Computed values

diamond (C), substitutional vanadium atom; DD-RSH-CAM; closest vanadium–carbon distance, charge state +1 1.74 Å; V displacement from the ideal lattice site, charge state +1 0.54 Å; closest vanadium–carbon distance, charge state 0 1.78 Å; V displacement from the ideal lattice site, charge state 0 0.06 Å; closest vanadium–carbon distance, charge state -1 1.80 Å; V displacement from the ideal lattice site, charge state -1 0.03 Å
CH3COCHCOCH3 adsorbate layer on the ruthenium (10-11) surface, 0.93 nm² cell, acac: acetylacetonate; r2SCAN+rVV10//rev-vdW-DF2 (remark: not checked against measurements); adlayer formation energy per adsorbate at 1.1 nm⁻², from CH4(g), H2O(g) and H2(g) 3.27 eV; adlayer formation energy per adsorbate at 2.2 nm⁻², from CH4(g), H2O(g) and H2(g) 3.57 eV; adlayer formation energy per adsorbate at 3.2 nm⁻², from CH4(g), H2O(g) and H2(g) 4.10 eV; adlayer formation energy per adsorbate at 4.3 nm⁻², from CH4(g), H2O(g) and H2(g) 4.78 eV
cleavage of hydrogen from surface-bound CH2NH, with CHNH and H both staying adsorbed, on Mo3Si(110) terminated by silicon; harmonic transition-state theory on rev-vdW-DF2 (remark: this method missed its lab check on barriers); lg(k_fwd/s⁻¹) at 200 °C 5.7; lg(k_fwd/s⁻¹) at 300 °C 7.0; lg(k_fwd/s⁻¹) at 400 °C 8.0; log10 of the backward rate constant in site⁻¹ s⁻¹ at 300 °C and unit coverages 9.9; log10 of the reactive uptake coefficient per gas-surface collision at T = 300 °C 0.0
polar Pca2₁ Hf0.5Zr0.5O2 with anion-site N at 3.12% and charge-compensating O vacancies at 1.56% of the O sites, film orientation (001), biaxial strain 0%, alloy model: one Hf16Zr16O61N2 SQS, domain state: single, tensor axes: 1 = long axis, 3 = P direction from the fluorite reference; LDA (remark: not checked against measurements); elastic stiffness constant C11 413 GPa; elastic stiffness constant C22 402 GPa; elastic stiffness constant C33 401 GPa; elastic stiffness constant C23 142 GPa; elastic stiffness constant C13 135 GPa; elastic stiffness constant C12 170 GPa
B-Nb2O5 (space group C2/c), W on Nb's site; r2SCAN with HSE06 band edges (remark: a further charge may be stable); highest stable charge state 1 e; lower end of the stable charge-state range 0.00 e
amorphous InGaZnO4 (cooled at 270 K/ps), O atom (bonded to 2 Ga and 1 Zn; 1.92 Å from the defect) at interstitial H (charge +1; as a hydroxyl; nearest metals Zn at 2.4 Å, Zn at 2.6 Å, In at 2.7 Å, Ga at 3.0 Å and In at 3.0 Å); r²SCAN (remark: not checked against measurements; a learned potential made the glass; includes a lasting rearrangement of the glass; without the cell's charged background, about 0.2 eV higher per unit of positive charge; with the core hole its sign may differ); O 1s BE shift (initial state only) vs. mean O BE of the defect-free film 0.24 eV; O 1s binding energy shift in the initial-state approximation, relative to the same atom without the defect 0.40 eV
Si at the Mo(110)/Ru(0001) coincidence interface, preferred site, one solute per 1.05 nm², interface cell of 15:16 surface cells, relative rotation 24.7°, strain applied to Ru 3% and 0.9%; r²SCAN (remark: an idealized interface, with no sites tried inside the Ru); minimum Si-Ru distance from the solute 2.42 Å; minimum Si-Mo distance from the solute 2.56 Å; Bader charge of the Si solute -0.37 e; volume of the Voronoi polyhedron around the Si solute 15.0 Å³
a-SiO2 with an OH site density of 4.1 sites/nm², RuO4 adsorbed on a full inhibitor layer of butylphosphonic acid (bound by BuPO3H2 + OH* → PC4H10O3* + H2O; 3.4 per nm²), supercell area of 1.45 nm²; rev-vdW-DF2//r2SCAN+rVV10 (remark: not checked against measurements; one patch of a glass that a learned potential made; the slab has a lower form); ΔE_ads for the molecularly adsorbed state (negative = stable) -0.54 eV
diamond-cubic Ge, Rh_{Ge}, spin state with total moment 0 μB for defect charge +1 and 1 μB for defect charge 0; HISS + one-dimensional multiphonon theory with HSE06 coupling (remark: the carrier changes its orbital on the way; from an extrapolated curve; other routes probably dominate; such values missed their lab check badly, and real capture can be far faster); electron capture cross-section σn at 300 K via direct multiphonon emission, defect charge q = +1 before capture 1.7e-23 cm²
clean Ag(111), ordered monolayer of the thiol C12H26S (R-SH → RS* + ½ H2, R = dodecyl), Γ = 4.63 molecules nm⁻², 1/cell; r2SCAN+rVV10 on rev-vdW-DF2 geometries (remark: not checked against measurements); substrate work function before coating 4.53 eV
wurtzite AlN, Va_{Al}, charge 0, spin 3/2, about C3v symmetry, nucleus: Al with 4 N at 1.86 to 1.89 Å, 1.86 Å from the atom with the most spin, mean of 6 alike; DD-PBE0 on HSE06 geometries; quadrupole coupling constant CQ(²⁷Al) -2.69 MHz; Voronoi atomic spin population ρ -0.001 electrons
the gas-phase ion-pair formation e⁻ + SiMeCl → SiCl⁺ + CH3⁻ + e⁻; r2SCAN-D4//ωB97X-D3(BJ) (remark: not checked against measurements); 0 K thermochemical threshold energy 10.50 eV